With ωB97M-V//ωB97X-D3(BJ), we obtain for the gas-phase dissociation tBuBr⁺ (in loosely held pieces) → CH3CBrCH3 + CH3⁺ (parent molecule: tert-butyl bromide) (remark: not checked against measurements) a dissociation energy at 0 K of 4.10 eV.